At the HSE06 level, FeGaAl(100) surface (I4mm, no. 107) (12.1 Å thick layer) shows a calculated energy gap of 0.0 eV.
According to HISS, the (100) surface of K2PdS2 (Immm) (10.8 Å film) has a calculated energy gap of 1.0 eV.
According to AM05, AuAg<sub>4</sub>Zn<sub>4</sub>(110) surface (I4/mmm, no. 139) (6.2 Å thick layer) has a calculated energy gap of 0.0 eV.
At the HSE06 level, a (10-10)-oriented film of FeCo<sub>4</sub>Pt (thickness ~10 Å, Ni replacing the outermost Co atoms) shows a calculated energy gap of 0.0 eV.
According to HSE06, Fr<sub>2</sub>HCl(10-10) surface (R-3m, no. 166) (8.2 Å thick layer) has a calculated energy gap of 2.3 eV.
At the PBEsol level, Fe<sub>5</sub>Ni<sub>6</sub>Ge(001) surface (Immm, no. 71) (5.2 Å thick layer) shows a calculated energy gap of 0.0 eV.
According to rMS-RPBEl, Zr<sub>2</sub>Ta<sub>3</sub>Si<sub>4</sub> (P2<sub>1</sub>/c, no. 14) has a calculated energy gap of 0.0 eV.
At the PBEsol level, a (110)-oriented film of TiVO<sub>4</sub> (~14 Å thick ({112} of the parent tetragonal lattice), outermost O replaced by Se) shows a calculated energy gap of 0.0 eV.
According to r2SCAN, Rb<sub>6</sub>Na<sub>2</sub>Au<sub>4</sub>BiSb<sub>3</sub> (Cm, no. 8) has a calculated energy gap of 1.0 eV.
According to PBEsol, CdAlSbSe(11-20) surface (R3m, no. 160) (6.5 Å thick layer) has a calculated energy gap of 0.9 eV.
At the HSE06+D3 level, BaTeS (P2<sub>1</sub>/m, no. 11) shows a calculated energy gap of 0.9 eV.
According to LDA, ordered InP<sub>0.6</sub>Sb<sub>0.4</sub>(100) surface (C2, no. 5) (4.8 Å thick layer) has a calculated energy gap of 0.0 eV.
At the r2SCAN+rVV10 level, ZrRhPdAl(100) surface (I-4m2, no. 119) (8.3 Å thick layer) shows a calculated energy gap of 0.0 eV.
According to HSE06, the (10-11) surface of Ta7Ni6 (R-3m) (8.3 Å film) has a calculated energy gap of 0.0 eV.
At the GW (G0W0@r2SCAN) level, NaO (P6<sub>3</sub>/mmc, no. 194) shows a calculated energy gap of 5.2 eV.
According to HSE06+D3(BJ), ordered Hf<sub>0.5</sub>Zr<sub>0.5</sub>S<sub>3</sub> (Pm, no. 6) has a calculated energy gap of 1.9 eV.